rock-salt SnSe by MS1 → calculated energy gap between occupied and unoccupied states 0.034 eV
tetragonal In2Ga3As4Sb [I-4m2, No. 119], neutral antisite As on the In sublattice (AsIn), 30-atom cell by LDA → calculated energy gap between occupied and unoccupied states 0.000 eV
monoclinic ordered Ge0.7Si0.3 [Cm, No. 8], neutral Ge vacancy (VGe) (site 2 of 7), 30-atom cell by GFN1-xTB (tight binding) → calculated energy gap between occupied and unoccupied states 0.000 eV
orthorhombic VOF2 [Pnn2, No. 34], Mn-on-vanadium substitution (Mn_V), 1 in 8 by HSE06 → calculated energy gap between occupied and unoccupied states 0.778 eV, net spin magnetisation per cell 10 Bohr magnetons, maximum site-projected spin moment 3.484 Bohr magnetons
In5Ga2P3As4 [Cm], neutral In vacancy (site 2 of 5), 42-atom cell by r2SCANh → calculated energy gap between occupied and unoccupied states 0.000 eV, net spin magnetisation per cell 1 Bohr magnetons, maximum site-projected spin moment 0.105 Bohr magnetons
monoclinic K2BeO2 [P21/c, No. 14], N-on-O substitution (NO) (next to 1 Be), 1 in 16 by DD-RSH-CAM → calculated energy gap between occupied and unoccupied states 5.521 eV, net spin magnetisation per cell 1 Bohr magnetons, maximum site-projected spin moment 0.573 Bohr magnetons
PbSe2 [I4/mcm], Ir substituting for Pb, 1 in 8 by LDA → calculated energy gap between occupied and unoccupied states 0.000 eV
monoclinic SrCa5S6 [C2/m, No. 12], P-on-S substitution (PS) (site 2 of 2), 1 in 24 by DD-r2SCANH → calculated energy gap between occupied and unoccupied states 2.137 eV, net spin magnetisation per cell 1 Bohr magnetons, maximum site-projected spin moment 0.625 Bohr magnetons
monoclinic In6NP3As2 [Pm, No. 6], Sn-on-In substitution (SnIn) (site 2 of 6), 1 in 12 by HSE06 → calculated energy gap between occupied and unoccupied states 0.000 eV
antiperovskite Ba3SnO [Pm-3m] by GAM → calculated energy gap between occupied and unoccupied states 0.000 eV
chalcopyrite CdSnAs2 [I-42d], Sb substituting for Sn, 1 in 8 by HSE06 → calculated energy gap between occupied and unoccupied states 0.000 eV
monoclinic Bi3InSe6 [Cm, No. 8], Ge-on-Bi substitution (GeBi) (site 1 of 3), 1 in 9 by HSE06+D3(BJ) → calculated energy gap between occupied and unoccupied states 0.000 eV
rhombohedral GeS [R3m, No. 160], O-on-S substitution (OS), 1 in 16 by HSE06 (remark: doubtful: the k-points may have missed a band edge, or a crossing of bands) → calculated energy gap between occupied and unoccupied states 0.164 eV
InSiTe3 [P-31m], Li substituting for In, 1 in 6 by rev-vdW-DF2 → calculated energy gap between occupied and unoccupied states 0.000 eV
tetragonal Y2In3Al3N8 [P-4, No. 81], neutral Y vacancy (VY) (site 2 of 2), 32-atom cell by PBEsol → calculated energy gap between occupied and unoccupied states 0.051 eV
tetragonal CdIn2O4 [I41/amd, No. 141], Cr-on-In substitution (CrIn), 1 in 8 by HSE06 → calculated energy gap between occupied and unoccupied states 2.205 eV, net spin magnetisation per cell 3 Bohr magnetons, maximum site-projected spin moment 2.665 Bohr magnetons